Calculated properties

When the (10-11) facet of AgAl (space group R-3m) (film thickness 5.1 Å) is calculated with PW91, the surface energy is 0.9 J/m².
We ran PBEsol on a neutral Te vacancy defect (next to 2 Cd and 2 Hg) in Cd2HgTe3 (space group I-4m2) (supercell size: 30 atoms) and found that its mean outward shift of the defect site's first shell of neighbours is -0.133 Å and its largest shift of a host atom is 0.953 Å.
When the (10-10) facet of CoFe (space group R-3m) (film thickness 5.0 Å) is calculated with PBEsol (remark: doubtful), the net magnetic moment is 2.2 μB per atom.
When Te incorporated on the Sb sublattice in Ga3PAsSb (space group P3m1) (1 in every 4 substituted) is calculated with PBE+D3(BJ) (remark: doubtful: it includes the strain energy of another functional's geometry), the substitution energy is 0.0 eV.
We ran BLYP on In3AlO6 (space group R3) and found that its computed widest gap near the Fermi level is 1.920 eV and its computed gap between filled and empty levels is 1.920 eV.
We ran rSCAN on the (11-20) facet of TiNbC2 (space group R-3m) (film thickness 9.3 Å) (remark: doubtful: it includes the strain energy of another functional's geometry) and found that its surface energy is 3.6 J/m².
We ran LDA on the (010) surface of Mn3S2Se (space group Immm) (4.9 Å film) and found that its mean distance to the nearest neighbour is 2.381 Å, its distance between the film's outermost nuclei is 3.008 Å and its shortest distance between two atoms is 2.339 Å.
We ran LDA on Al substituting for Si in SnSi4Ge5 (space group I-4) (1 in 12) and found that its substitution energy is 0.4 eV.
When O incorporated on the N sublattice (site 2 of 2) in delta-MoN (space group P63mc) (1 in every 16 substituted) is calculated with PBE, the density of states within about 0.4 eV of the Fermi level is 0.375 states/eV per atom.
We ran PBE+D4 on a freestanding sheet of Bi2Sb2Se3Te3 (space group Pm) (2L) (remark: doubtful) and found that its electron affinity is 4.5 eV.
When Na3Pb2 (space group Cmmm) is calculated with PET-MAD-S 1.6 (machine-learned potential), the formation energy is -0.2 eV per atom.
We ran r2SCAN on SnPb3Se4 (space group Pm-3m) and found that its highest zone-centre vibration of the computed cell is 85.54 cm⁻¹.